Computed values

Calculations on interstitial O near the a-Al2O3/a-In3GaZn2O8 interface (3.6 Å into the amorphous Al2O3 from interface 1, bonded to 1 Al + 1 In + 1 O at charge +1, bonded to 3 Al at charge -2) with HSE06 hybrid DFT (remark: one site in one model; this method missed its lab check) yield a Fermi-contact term A_iso for O-17, atom of highest spin density, q = -1 of -55.3 MHz.
Calculations on a free-standing [2-1-10] nanowire (d = 0.81 nm) of Ta2N in P-3m1 (12 atoms per repeat, as Ta8N4) with PBEsol on rescaled r2SCAN geometries (remark: this method missed its lab check on elements' work functions) yield a Φ of 4.23 eV.